Simulation summary

Formula  Functional  Energy from the start [eV]
Si: the Si(001) surface with 1 Cl and 2 F added, and 1 Si removed, structure 65bee3  Ours   (PBEsol)  -0.61